Computed values

orthorhombic iridium diboride (Pmmn), dilute Pd impurity; r2SCAN; Ir-site substitutional solution enthalpy of Pd 0.93 eV; enthalpy of solution of Pd substituting for Ir at the solubility limit 1.34 eV; Pd_Ir defect relaxation volume ΔV$_{rel}$ 0.6 Å^3